Calculated properties

Compound, Space group, Method, Result
Ca2NiIrO6, P21/c, r²SCAN+U, closest Ir–O contact distance 1.93 Å; closest Ni–O contact distance 2.03 Å; closest Ca–O contact distance 2.31 Å
cesium calcium chloride Cs₆CaCl₈, No. 148, r²SCAN+rVV10, formation energy -2.42 eV/atom
Rb2AcPuTe4, P2/m, HSE, computed band-gap energy 2.20 eV
Sc2Rh2In, Immm, r²SCAN, ρλ along the worst axis 21.7 ×10⁻¹⁶ Ω m²